Calculated properties

Ta$_{3}$GeC in Cmcm, No. 63 was studied in r2SCAN meta-GGA, where its G-modulus equals 120 GPa and its modulus of elasticity in tension equals 310 GPa.
Within r2SCAN+U, Sr$_{3}$Fe$_{2}$MoO$_{9}$ in P2$_{1}$/c, No. 14 is found to have a G-modulus of 84 GPa and a modulus of elasticity in tension of 213 GPa.
Within r2SCAN meta-GGA, Sc$_{9}$In$_{3}$O$_{2}$ in P-3m1, No. 164 is found to have a G-modulus of 56 GPa and a modulus of elasticity in tension of 138 GPa.
LiPu$_{4}$Ir$_{3}$ in I4/mcm, No. 140 was studied in r2SCAN meta-GGA, where its G-modulus equals 25 GPa and its modulus of elasticity in tension equals 69 GPa.
Within r2SCAN+rVV10, LiAlTe2 in I-42d is found to have a G-modulus of 14 GPa and a modulus of elasticity in tension of 37 GPa.
In2Sb2Se5 in P-3m1 was studied in r2SCAN+rVV10, where its G-modulus equals 19 GPa and its modulus of elasticity in tension equals 48 GPa.
Within r2SCAN+U, MnPtSeO$_{6}$ in P-31c, No. 163 is found to have a G-modulus of 70 GPa and a modulus of elasticity in tension of 181 GPa.
Within r2SCAN+rVV10, Mg$_{6}$TiO$_{8}$ in Fm-3m, No. 225 is found to have a G-modulus of 112 GPa and a modulus of elasticity in tension of 268 GPa.
CaB2O4 in P21/c was studied in r2SCAN+U, where its G-modulus equals 107 GPa and its modulus of elasticity in tension equals 265 GPa.
Within r2SCAN meta-GGA, Cs$_{3}$Ta(O$_{2}$)$_{4}$ in I-42m, No. 121 is found to have a G-modulus of 12 GPa and a modulus of elasticity in tension of 32 GPa.
Within r2SCAN meta-GGA, BaLa4Ti4O15 in P3c1 is found to have a G-modulus of 75 GPa and a modulus of elasticity in tension of 193 GPa.
Li$_{2}$EuGeS$_{4}$ in I-42m, No. 121 was studied in r2SCAN meta-GGA, where its G-modulus equals 27 GPa and its modulus of elasticity in tension equals 67 GPa.